Task: estimate the HSE06 ΔSCF on r2SCAN geometries result for the point defect Be_Ga in zinc blende gallium arsenide [F-43m, #216] (charge -1, atom: As with 1 Be at 2.30 Å and 3 Ga at 2.45 Å, 2.3 Å from the defect) (remark: such values missed their lab check; one k-point can split like atoms by about 0.3 eV).
Answer: As 3d core-level binding energy shift from the defect-free crystal -0.46 eV